DFT results

compound; system; method; height h of S above the top atoms of the bare surface [Å]; shortest d(S–Co) [Å]; atoms-in-molecules (AIM) charge of sulfur [e]; slab magnetic moment change [μ_B]
atomic sulfur on the (0001) surface of ferromagnetic cobalt; 2.1 S/nm², most stable site; rev-vdW-DF2; 1.67; 2.18; -0.49; -0.5